Compound & Space group & System & Method & Remark & Result & measured \\
\hline
Heusler Co2MnGa & Fm-3m & +1.6% uniaxial strain along [110] & DFT (PBEsol) & - & density of states N(E) averaged over approximately E$_{F}$ ± 0.2 eV 0.572 states/eV per atom; mean Fermi velocity ⟨v$_{F}$⟩ 1.880 10⁵ m/s; degree of spin polarisation around E$_{F}$ 73.58 %; highest spin magnetic moment among all atomic sites 2.648 μ_B; energy relative to the unstrained structure 2.168 meV atom⁻¹; uniaxial stress (tension positive) 4.030 GPa & unstrained Co2MnGa (L21, Fm-3m): ordered moment = 3 μB (for Mn) \\
Ir$_{7}$Cd & No. 225 & same cell size and shape as Ir$_{7}$In & SOGGA & doubtful & density of states N(E) averaged over approximately E$_{F}$ ± 0.2 eV 0.806 states/eV per atom & - \\
ZrTi$_{2}$Se$_{6}$ & No. 148 & - & r²SCAN+rVV10 & - & density of states N(E) averaged over approximately E$_{F}$ ± 0.2 eV 0.126 states/eV per atom & - \\
zirconium diselenide (ZrSe$_{2}$) & No. 166 & same cell size and shape as ZrS$_{2}$ & r²SCAN+D3(BJ) & - & density of states N(E) averaged over approximately E$_{F}$ ± 0.2 eV 0.053 states/eV per atom & - \\
Y2ScInO & P4/mmm & - & r2SCAN meta-GGA & - & density of states N(E) averaged over approximately E$_{F}$ ± 0.2 eV 0.691 states/eV per atom & - \\
delta-tungsten mononitride & No. 187 & sheared by +1.8% between the [1-100] and [11-20] axes & DFT (PBEsol) & - & density of states N(E) averaged over approximately E$_{F}$ ± 0.2 eV 0.494 states/eV per atom; mean Fermi velocity ⟨v$_{F}$⟩ 7.322 10⁵ m/s; energy relative to the unstrained structure 2.599 meV atom⁻¹; τ 4.572 GPa & - \\
Zr$_{4}$AlAsN$_{2}$ & No. 187 & same cell size and shape as Ti$_{4}$AlAsN$_{2}$ & SCAN & - & density of states N(E) averaged over approximately E$_{F}$ ± 0.2 eV 0.294 states/eV per atom & - \\
YPdZn & No. 63 & - & DFT (PBEsol) & - & density of states N(E) averaged over approximately E$_{F}$ ± 0.2 eV 0.554 states/eV per atom; Voigt–Reuss–Hill shear modulus 40.05 GPa; Hill-averaged Young's modulus 106.3 GPa; direction-averaged Drude plasma frequency 4.663 eV; orientation-averaged ρλ product 13.85 10⁻¹⁶ Ω m²; Poisson's ratio (Hill) 0.327 & - \\
PtGaGe & No. 216 & - & DFT-LDA & - & density of states N(E) averaged over approximately E$_{F}$ ± 0.2 eV 0.325 states/eV per atom; mean Fermi velocity ⟨v$_{F}$⟩ 9.293 10⁵ m/s & - \\
HfRu$_{4}$Zn$_{2}$Ge & No. 123 & - & DFT (PBEsol) & - & density of states N(E) averaged over approximately E$_{F}$ ± 0.2 eV 0.967 states/eV per atom; Voigt–Reuss–Hill shear modulus 96.96 GPa; Hill-averaged Young's modulus 253.6 GPa; elastic stiffness constant C$_{11}$ 361.3 GPa; elastic stiffness constant C$_{12}$ 119.2 GPa; elastic stiffness constant C$_{13}$ 175.9 GPa & - \\
titanium disilicide (TiSi$_{2}$) & No. 63 & same cell size and shape as ZrSi$_{2}$ & DFT-LDA & - & density of states N(E) averaged over approximately E$_{F}$ ± 0.2 eV 0.357 states/eV per atom & - \\
AgGa$_{2}$Al$_{5}$ & No. 69 & - & MS-PBEl & - & density of states N(E) averaged over approximately E$_{F}$ ± 0.2 eV 0.322 states/eV per atom & - \\
TiIr & No. 51 & - & HSE06 hybrid DFT & - & density of states N(E) averaged over approximately E$_{F}$ ± 0.2 eV 0.416 states/eV per atom; mean Fermi velocity ⟨v$_{F}$⟩ 4.942 10⁵ m/s & - \\
Ti2Pb & P63/mmc & - & r2SCAN meta-GGA & doubtful: the average over energy may be far from the value at the Fermi level itself, and can even change the other way & density of states N(E) averaged over approximately E$_{F}$ ± 0.2 eV 0.628 states/eV per atom & - \\
In$_{2}$Al$_{2}$PSb$_{3}$ & No. 156 & - & DFT-LDA & - & density of states N(E) averaged over approximately E$_{F}$ ± 0.2 eV 0.065 states/eV per atom & - \\
TiS2 & R3m & on the lattice of TiSe2 & DFT-LDA & - & density of states N(E) averaged over approximately E$_{F}$ ± 0.2 eV 0.926 states/eV per atom; mean Fermi velocity ⟨v$_{F}$⟩ 1.332 10⁵ m/s & - \\
NbRuSi & No. 187 & (10-10) plane strained biaxially by +1% & MS1 & - & density of states N(E) averaged over approximately E$_{F}$ ± 0.2 eV 0.494 states/eV per atom; mean Fermi velocity ⟨v$_{F}$⟩ 5.623 10⁵ m/s; energy relative to the unstrained structure 3.363 meV atom⁻¹; average in-plane stress (tensile positive) 3.821 GPa & - \\
Heusler ScPd2In & Fm-3m & - & HSE06 hybrid DFT & - & density of states N(E) averaged over approximately E$_{F}$ ± 0.2 eV 0.391 states/eV per atom; mean Fermi velocity ⟨v$_{F}$⟩ 8.236 10⁵ m/s & - \\
CoNiAgIr & No. 25 & +0.5% [010] uniaxial strain & vdW-DF-cx & - & density of states N(E) averaged over approximately E$_{F}$ ± 0.2 eV 1.422 states/eV per atom; mean Fermi velocity ⟨v$_{F}$⟩ 1.992 10⁵ m/s; degree of spin polarisation around E$_{F}$ -44.15 %; highest spin magnetic moment among all atomic sites 1.631 μ_B & - \\
half-Heusler MgCuSb & - & - & HSE06 hybrid DFT & - & density of states N(E) averaged over approximately E$_{F}$ ± 0.2 eV 0.091 states/eV per atom & - \\
Pd$_{4}$Ag$_{3}$ & No. 139 & same cell size and shape as Au$_{4}$Ag$_{3}$ & r2SCAN meta-GGA & - & density of states N(E) averaged over approximately E$_{F}$ ± 0.2 eV 0.843 states/eV per atom & - \\
MoAu$_{3}$ & No. 166 & - & LDA+SOC & - & density of states N(E) averaged over approximately E$_{F}$ ± 0.2 eV 0.702 states/eV per atom & - \\
Mg$_{2}$TiTaN$_{4}$ & No. 10 & - & HSE06 hybrid DFT & - & density of states N(E) averaged over approximately E$_{F}$ ± 0.2 eV 0.196 states/eV per atom & - \\
La$_{2}$Ag$_{2}$O$_{5}$ & No. 12 & at a pressure of 2 GPa & DFT (PBEsol) & - & density of states N(E) averaged over approximately E$_{F}$ ± 0.2 eV 0.278 states/eV per atom & - \\
Mo$_{8}$Pd & No. 139 & - & r²SCAN+SOC & - & density of states N(E) averaged over approximately E$_{F}$ ± 0.2 eV 0.895 states/eV per atom & - \\
VRh2Pt & Ama2 & - & DFT (PBEsol) & - & density of states N(E) averaged over approximately E$_{F}$ ± 0.2 eV 0.751 states/eV per atom; Voigt–Reuss–Hill shear modulus 132.1 GPa; Hill-averaged Young's modulus 343.6 GPa; Poisson's ratio (Hill) 0.301; v$_{L}$ (polycrystal) 5.792 km s⁻¹; speed of sound (shear waves, polycrystal) 3.093 km s⁻¹ & - \\
ScAg$_{2}$Si$_{2}$ & No. 139 & - & optPBE-vdW & - & density of states N(E) averaged over approximately E$_{F}$ ± 0.2 eV 0.286 states/eV per atom & - \\
GaGe & P4/nmm & on the lattice of SnGe & BLYP & doubtful & density of states N(E) averaged over approximately E$_{F}$ ± 0.2 eV 0.396 states/eV per atom; mean Fermi velocity ⟨v$_{F}$⟩ 8.768 10⁵ m/s & - \\
Hf$_{4}$RhPd & No. 123 & - & DFT-LDA & - & density of states N(E) averaged over approximately E$_{F}$ ± 0.2 eV 0.690 states/eV per atom & - \\
Ta$_{3}$Ge$_{5}$As & No. 5 & - & DFT (PBEsol) & - & density of states N(E) averaged over approximately E$_{F}$ ± 0.2 eV 0.329 states/eV per atom & - \\
Au$_{2}$Cu$_{2}$SnIn & No. 107 & - & DFT-LDA & - & density of states N(E) averaged over approximately E$_{F}$ ± 0.2 eV 0.295 states/eV per atom & - \\
Rh$_{3}$Zn & No. 123 & - & HSE06 hybrid DFT & - & density of states N(E) averaged over approximately E$_{F}$ ± 0.2 eV 0.631 states/eV per atom & - \\